Computed values

crystal; space group; system; theory; remark; result
slab model of the orthorhombic Pca21 Hf0.5Zr0.5O2 (010) surface (free-standing, 8 cation layers); -; c as the polar axis, Hf layers alternating with Zr layers, each surface carrying 2 adsorbed H2O per 27 Å²; LDA on r²SCAN+rVV10 geometries; the same calculation in r2SCAN+rVV10 missed its lab check; "specific surface energy (mean of both faces, relative to the crystal and free H2O at 0 K) -0.4 J/m^2; energy of adsorption on the initially bare film, per H2O (negative when energetically favoured) -2.026 eV"
splitting of the Si–Si bond of the Si model cluster Si(SiH3)2(OH)-SiH3 by HF acting with HCl under aqueous conditions; -; associative route in 1 M pre-associated etchant with 3 extra explicit solvent waters; LC-ωPBE-D3(BJ)/SMD//B3LYP-D4; "this method missed its lab check; the change with temperature is unreliable"; log10 of the per-bond transition state theory rate in s⁻¹ at 80 °C with 1 M preformed etchant complex -8.7
Cu(111) slab, initially bare, with S surface coverage of 4.6 atoms per square nanometre; -; reaction S(g) → S(surface), A = 0.66 nm² per surface cell; RPBE//r²SCAN+rVV10; r2SCAN+rVV10 missed its lab check; ΔEr averaged over coverage from 0 to this value -3.82 eV
gas-phase dissociative ionization e⁻ + MeNHNH2 → CH3NHNH⁺ + H + 2 e⁻; -; parent molecule: methylhydrazine; B2GP-PLYP-D3(BJ)//ωB97X-D3(BJ); this method's mean absolute error is over its lab check's limit; thermochemical onset at 0 K 10.31 eV
AuCu3-type MgPd3; -; J ⟂ [100] within the (001) surface plane, single crystal, Fuchs-Sondheimer-type diffuse surfaces with p = 0; r²SCAN + a Boltzmann size-effect model; "not checked against measurements; its bulk resistivity comes from a calculation that missed its lab check"; "thin-film resistivity at 295 K and 5 nm thickness 16.5 μΩ-cm; thin-film resistivity at 295 K and 10 nm thickness 12.8 μΩ-cm; thin-film resistivity at 295 K and 20 nm thickness 10.6 μΩ-cm"
monoclinic HfO2; P21/c; In on Hf's site next to a vacancy of O, on the O site with 3 Hf neighbours at a mean 2.08 Å, net spin 1 μB at charge 0 and 0 μB at charge -1; DD-r²SCAN; "one charge is never the lowest (negative U); such values missed their lab check"; "reorganisation energy λ for q = 0, starting at the q = -1 equilibrium geometry 1.53 eV; reorganisation energy λ for q = -1, starting at the q = 0 equilibrium geometry 1.54 eV"
an isolated pair of neutral Rb and Rh atoms; -; lowest electronic state found, relative to the separate atoms; scalar-relativistic PBE0; not checked against measurements; energy relative to the separated atoms at R = 2.2 Å -0.414 eV
C in place of one Si atom 4.6 Å below the Si-terminated NiSi2(111) surface; -; C relaxes off the site; BEEF-vdW on rescaled rev-vdW-DF2 geometries; "the same calculation in rev-vdW-DF2 missed its lab check on pure metals; a whole plane shifted sideways, so it may depend on the slab's size"; substitution energy E_subst with CH4 gas minus 2 H2 as the C source and solid Si as the Si sink 4.87 eV
gas-phase reaction OCHNCO → NHCO + CO; -; -; transition-state theory on CCSD(T)//PBE0-D3(BJ) with Lindemann falloff; the same calculation in ωB97M-V missed its lab check on main-group rates; log10 of the pressure-dependent rate constant in s⁻¹ at 300 °C and 100 Pa of N2 -7.0
isolated Al atom on free-standing monolayer octahedral (1T) PtSe2 with one Pt site vacant; -; -; rev-vdW-DF2 on r²SCAN+rVV10 geometries; "the same calculation in r2SCAN+rVV10 missed its lab check; a much deeper state that heals the lattice may be missing; a lower state that displaces an atom of the sheet isn't counted"; "E_bind at the most favourable binding site, free-atom reference, positive when bound 4.23 eV; energy of the most strongly bound site measured from the adatom state on the pristine sheet -2.35 eV"
As-substituted 4H-SiC (P63mc, 2.08% of Si atoms replaced, dopant density 1.0×10²¹ cm⁻³); -; neutral dopant in a periodic supercell, quasi-cubic site with 4 C neighbors, undoped r2SCAN lattice parameters, 3m site symmetry, without SOC; TASK on r²SCAN geometries; "not checked against measurements; another form is close in energy, and other methods may prefer it"; impurity potential seen by electrons 0.00 eV from EC at a crystal momentum transfer of 1.18 Å⁻¹ (rms matrix element × V_cell) 22 eV Å³
wurtzite AlN with 8.33% Ca and 4.17% V on the cation sublattice; -; stress-free, Al42Ca4V2N48 SQS supercell, one configuration; r²SCAN+rVV10; -; "effective coordination number of N 3.7; mean bond distance of N to its bonded neighbours 1.895 Å"
magnesium replacing aluminum paired with oxygen replacing nitrogen at the 180-degree domain wall on (10-10) in wurtzite AlN; -; zigzag inversion domain boundary IDB*, charge state 0, defect at fractional coordinates (0.333, 0.667, 0) and (-0.333, 0.333, 0) of the non-polar parent cell, one defect per 93 Å² of wall; r²SCAN+rVV10; -; "shortest O bond length in the preferred domain 1.89 Å; q_Bader(O) in the preferred domain -1.78 e"
Sc(CH3C(CH2)CH3)Cl2 adsorbed on Al/Sc-terminated Al3Sc(111); -; -; r²SCAN+rVV10//rev-vdW-DF2; the same calculation in rev-vdW-DF2 missed its lab check; formation energy referenced to solid Sc and gas-phase CH4, HCl and H2 -2.63 eV
bare (110) face of RuAl; -; C atom (bonded to 3 F and C) of intact adsorbed CF3COOH, adsorbed at an areal density of 1.00/nm²; r²SCAN+rVV10; -; "distance from C to its nearest bonded F neighbour 1.33 Å; longest C–F bond 1.36 Å; C–C bond length 1.52 Å; height above the topmost non-hydrogen atom of the adsorbate-free surface 3.2 Å"
hexagonal La2O3; P-3m1; interstitial O, charge +1, spin 1/2, about Ci symmetry, nucleus: La with 7 O at 2.37 to 2.75 Å, 4.11 Å from the atom with the most spin, mean of 2 alike; DD-PBE0 on HSE06 geometries; "this charge is never the stable one; the isotropic part lacks core polarization"; "A_iso(¹³⁹La) 1.23 MHz; anisotropic ¹³⁹La hyperfine coupling constant b (A∥ = a + 2b) 0.49 MHz"
Be-substituted wurtzite ZnO (33.3% cation-site substitution); -; stress-free, Zn32Be16O48 SQS supercell, one configuration; GGA-PBEsol; not checked against measurements; longitudinal sound velocity v33^D 7.11 km s⁻¹
TiO2 (rutile); -; (100) film strained 50% of the way to the lattice of MoO2, space group Pnnm, the ideal rutile cell's axes, single domain at 0 K and fixed strain; DFT-LDA; "the same calculation in r2SCAN+rVV10 missed its lab check; undoped rutile TiO2 comes out much too soft"; "out-of-plane dielectric constant between fields of ±1 MV/cm 126; change in out-of-plane polarization from 0 to 1 MV/cm 11.07 μC cm⁻²; stored energy density at an out-of-plane field of 1 MV/cm 5.38 J/cm³"
aqueous cleavage of the Si-Si bond of SiH3-SiH3 (a cluster model of silicon) by HF with acetic acid; -; extra explicit H2O: 3, etchant: 1 mol/L, preassociated, pathway: direct, no adduct; B3LYP-D4/C-PCM; this method missed its lab check; Gibbs free energy at 25 °C of the upper point relative to the lower point (points taken from the ωB97M-V barrier) 122.7 kJ/mol
bare Ru(0001); -; inhibitor layer of CF3C2H4SH (bound by CF3C2H4SH → C3H4SF3* + ½ H2), 1.57 nm² cell; optB88-vdW//r²SCAN+rVV10; r2SCAN+rVV10 missed its lab check on layers' densities and losses; saturation coverage, until sites run out or further molecules gain over 2.0 eV less than the first 5.7 molecules per nm²
amorphous indium gallium zinc oxide with an atomic ratio of In:Ga:Zn = 2:1:1; -; O atom (bonded to 2 In and 1 Ga at 1.84 to 2.13 Å), pristine, quenched model 5; r²SCAN with semicore states; "such values missed their lab check; a learned potential made the glass"; electric quadrupole coupling constant C_Q of the O-17 nucleus 4.43 MHz
α-germanium telluride; -; substitutional Ag impurity at the Ge site (Ag(Ge)), growth conditions chosen to minimise the dopant's formation energy, chemical potentials of -0.12 eV (Ag) and -0.06 eV (Ge) referenced to the elements; r²SCAN+rVV10 with HSE06 band edges + a hydrogenic model with r²SCAN's band mass; not checked against measurements; formation energy (charge 0, Fermi level at VBM) 0.11 eV
InGaZnO4 with an amorphous structure; -; "O atom (bonded to 2 Ga and 1 Zn; 2.92 Å from the defect) at an O vacancy holding one H (charge -1; as H on metal; the missing O was bonded to 1 Ga and 3 Zn; nearest metals Zn at 1.8 Å, Zn at 1.9 Å, Zn at 2.0 Å, Ga at 3.0 Å and In at 3.3 Å)"; r²SCAN; "not checked against measurements; a learned potential made the glass; it may ionize in a larger cell; metals trap two of the electrons, and in HSE06 such forms are almost never as stable as charge +1; without the cell's charged background, about 0.2 eV higher per unit of positive charge; with the core hole its sign may differ"; "O 1s binding energy shift in the initial-state approximation, relative to the O mean in the pristine film -0.60 eV; initial-state chemical shift of the O 1s XPS binding energy from the same atom's defect-free value -0.06 eV"
Pca21-phase Hf0.5Zr0.5O2 doped with 3.12% La and 3.12% Gd (cation-site basis) and containing 1.56% compensating O vacancies (O-site basis); -; σ = 0, Hf15Zr15LaGdO63 SQS (one configuration), monodomain, direction 1 = longest axis, direction 3 = +P defined from the fluorite structure; r²SCAN+rVV10; -; "clamped-ion piezoelectric constant e33 0.59 C/m2; ion-relaxation contribution to e33 -2.21 C/m2; clamped-ion elastic constant C33 423 GPa"